Simulation summary

[r2SCAN] Sc3IrZn3Ge2 (P-62m): L* = 73, color coordinate a* = 10, b* coordinate in CIELAB colour space = -4, metric chroma C*_ab = 11
[r2SCAN] La2Pt6P3 (I4_1/amd): L* = 72, color coordinate a* = 4, b* coordinate in CIELAB colour space = 3, metric chroma C*_ab = 5
[r2SCAN] BaMg3Pt2 (C2/m): L* = 83, color coordinate a* = -3, b* coordinate in CIELAB colour space = 14, metric chroma C*_ab = 14
[r2SCAN] WRh2Ir (Cmcm): L* = 83, color coordinate a* = 0.00, b* coordinate in CIELAB colour space = -2, metric chroma C*_ab = 2
[r2SCAN] CaMgZn (Pbcm): L* = 90, color coordinate a* = -1, b* coordinate in CIELAB colour space = 1, metric chroma C*_ab = 2
[r2SCAN] ScPdAuGa (F-43m): L* = 77, color coordinate a* = 8, b* coordinate in CIELAB colour space = 22, metric chroma C*_ab = 23
[r2SCAN] B2 cobalt monoaluminide (Pm-3m): L* = 76, color coordinate a* = -1, b* coordinate in CIELAB colour space = 9, metric chroma C*_ab = 9
[r2SCAN] V2WIr3 (P4/mmm): L* = 82, color coordinate a* = -2, b* coordinate in CIELAB colour space = -2, metric chroma C*_ab = 3